Relaxed structures from a DFT study of the reaction RuCl4* → RuCl3* + Cl* on Ru/Si-terminated CsCl-type RuSi(110) precovered with 6.2 Cl per nm²

They can include metastable forms and reference structures, such as a clean host or a free molecule. Learned potentials proposed many of the starting structures, and made any amorphous part.

A slab (Cl6Ru32Si32), relaxed in rev-vdW-DF2 with the first 32 atoms held:
70
Lattice="10.1525 0 0 -3.3842 9.5719 0 0 0 22.5" pbc="T T F"
Ru 0.846 1.196 6
Si 3.384 1.196 6
Ru 5.922 1.196 6
Si 8.46 1.196 6
Si 0 3.59 6
Ru 2.538 3.59 6
Si 5.076 3.59 6
Ru 7.614 3.59 6
Ru -0.846 5.982 6
Si 1.692 5.982 6
Ru 4.23 5.982 6
Si 6.768 5.982 6
Si -1.692 8.375 6
Ru 0.846 8.375 6
Si 3.384 8.375 6
Ru 5.922 8.375 6
Si 0 0 8.072
Ru 2.538 0 8.072
Si 5.076 0 8.072
Ru 7.614 0 8.072
Ru -0.846 2.393 8.072
Si 1.692 2.393 8.072
Ru 4.23 2.393 8.072
Si 6.768 2.393 8.072
Si -1.692 4.786 8.072
Ru 0.846 4.786 8.072
Si 3.384 4.786 8.072
Ru 5.922 4.786 8.072
Ru -2.538 7.179 8.072
Si 0 7.179 8.072
Ru 2.538 7.179 8.072
Si 5.076 7.179 8.072
Ru 4.225 6.003 10.033
Ru 0.835 1.19 10.094
Ru 5.924 1.214 10.114
Ru 2.516 3.564 10.057
Ru 7.633 3.573 10.127
Ru -0.871 5.98 10.053
Ru 0.866 8.393 10.061
Ru 5.934 8.385 10.093
Si 3.376 1.2 10.185
Si 8.487 1.187 10.197
Si 0.011 3.603 10.163
Si 5.03 3.613 10.174
Si 1.7 5.994 10.246
Si 6.748 5.996 10.178
Si -1.66 8.358 10.2
Si 3.391 8.358 10.159
Ru 0.822 4.795 12.133
Ru 5.84 4.777 12.094
Ru -0.828 9.546 12.14
Ru 4.233 9.491 12.129
Si 4.996 0.011 12.216
Si 10.137 0.029 12.17
Si 6.904 2.297 12.155
Ru -0.725 2.419 12.167
Si 1.799 2.425 12.218
Ru 4.213 2.479 12.155
Si -1.705 4.87 12.205
Ru -2.51 7.142 12.161
Ru 2.596 7.208 12.157
Si 5.124 7.116 12.376
Si 3.303 4.836 12.811
Si -0.011 7.185 12.777
Cl 5.889 2.921 14.111
Cl -0.937 3.854 14.224
Cl 2.858 9.011 14.216
Cl 6.352 7.256 14.381
Cl 3.228 4.868 14.93
Cl 0.012 7.231 14.895
